r2SCAN run on YHfO2N in #19 finished: volume = 12.8 Å³/atom
r2SCAN run on Ba4In2O5Cl4 in #123 finished: share of O p in the valence edge = 92 %
band alignment (HSE06, as a correction to r²SCAN) run on Ag2CdO4 in #88, (001) facet, against: water finished: margin for making hydrogen at pH 7 by HSE06 = -0.98 eV, margin for making oxygen at pH 7 by HSE06 = 1.90 eV, limiting margin for splitting neutral water by HSE06 = -0.98 eV
r²SCAN+U run on CrWO3F3 in #146 finished: volume = 13.0 Å³/atom
r2SCAN run on K5Mo4Re7O31 in #38 (remark: the magnetic order is undecided) finished: magnetic moment = 0.01 μB/atom
r2SCAN run on Ca2ZrBe4Si2 in #164, non-spin-polarized finished: shear modulus = 56 GPa, Young's modulus = 135 GPa
HSE06 run on Ge3N4 in #65 finished: calculated band gap = 1.28 eV
PBE run on SrPtAl4Si2 in P4/mmm finished: formation energy = -0.56 eV/atom
r²SCAN+rVV10 run on Rb2HgGePo4 in #121 finished: shear modulus = 7.8 GPa, Young's modulus = 20.6 GPa
r2SCAN run on RbAgO2 in #47 finished: density = 5.41 g/cm³, cohesive energy = 3.07 eV/atom
r²SCAN+rVV10 run on HgCoF5 in #2 finished: density = 6.62 g/cm³, cohesive energy = 3.38 eV/atom
r2SCAN run on CdTl3 in #221 finished: magnetic moment = 0.00 μB/atom